Simulation summary

crystal & system & method & remark & infrared intensity (per cell, field normal to the surface) [km/mol] \\
\hline
clean Ru(0001) surface & band of the skeletal bend at C bonded to two C and O (mixed with the rock of CH3 bonded to C; the 2nd highest in wavenumber of 4 such; 2 modes per cell) at the reacting site after the step Cu(acac)2 → Cu(acac)* + acac*, slab model with a cell area of 1.0 nm² & r2SCAN+rVV10 & not checked against measurements; the product may have lower forms & 3.3 \\